1. In5Al2P4As3 [R3m]: r2SCAN meta-GGA mean atomic volume 25.3 Å³/atom
2. MgY3O [Pm-3m]: HISS mean atomic volume 22.6 Å³/atom